Computed values

r2SCAN+rVV10 predicts that a neutral Fe interstitial in Fe9O10 [P-1] (38-atom cell, Fe-rich) (remark: not the ground state; doubtful: it includes the strain energy of another functional's geometry) has a formation energy E$_f$ of 1.19 eV. PBEsol gives neutral Hf on the Ti site in TiHfO$_4$ [Pnc2] (24-atom cell, chemical potentials of the pure elements) a formation energy E$_f$ of -1.06 eV.